Calculated properties

La2Be2O5 (BEL) (space group C2/c), (100)-oriented surface by r2SCAN -> surface energy γ 1.14 J m⁻²
ScIn5O8 (space group R-3m), (11-23) surface by r2SCAN+rVV10 (remark: may be polar) -> surface energy γ 0.98 J m⁻²
Pd2P3S (space group P21), (100) surface by r2SCAN+rVV10 -> surface energy γ 1.02 J m⁻²
GeV2O4 (space group Fd-3m), (100)-oriented surface by r2SCAN+U -> surface energy γ 1.05 J m⁻²
PbTa2O6 (lead metatantalate) (space group Pnma), (001)-oriented surface by r2SCAN -> surface energy γ 0.75 J m⁻²
TaNS (space group P213), (201)-oriented surface by r2SCAN -> surface energy γ 1.20 J m⁻²
Li2Ag4Te3 (space group P2/c), (100)-oriented surface by r2SCAN+D4 -> surface energy γ 0.29 J m⁻²
TaCu3Po4 (space group Fmm2), (110) surface by r2SCAN -> surface energy γ 0.42 J m⁻²